First-principles data

KBiCu2F8 in I422, no. 97 was studied in r2SCAN shifted to the HSE06 gap, where its n(0) equals 1.58, its optical dielectric constant equals 2.50, its real part of the complex refractive index at 589 nm equals 1.60, its double refraction at long wavelengths equals 0.031, its 589 nm birefringence equals 0.035 and its Abbe number equals 49.